Calculated properties

[GGA-PBEsol] Al4BP4Sb (space group R3m), external pressure of 3 GPa: volume = 19.4 Å³ per atom
[PET-MAD-S 1.6 (machine-learned potential)] LaYO3 (space group P-3m1): volume = 14.9 Å³ per atom
[HSE06] MoWIrNi (space group Fmmm): volume = 13.8 Å³ per atom
[BEEF-vdW] LiPdH (space group P4/mmm): volume = 10.4 Å³ per atom